First-principles data

At the GW (G₀W₀@r2SCAN) level, a sheet of NbSe2Cl2 (uniaxial strain of +2% in the sheet plane, transverse to the shortest primitive vector) shows a theoretical smallest direct gap of 2.978 eV.
At the N12-SX level, Mo2N [P42/mnm] shows a density of states within about 0.2 eV of the Fermi level of 0.445 states/eV per atom.
As measured, TaB2 (P6/mmm) has a formation enthalpy of -50.2 kcal/mol. According to DFT (PBEsol), AlB2-type TaB2 [P6/mmm] has an energy of formation of -0.70 eV per atom.
At the SG4 level, rhombohedral La4Zn2Mg [R-3m, no. 166] (lattice fixed to that of La4Zn2Al) shows a density of states within about 0.2 eV of the Fermi level of 1.142 states/eV per atom.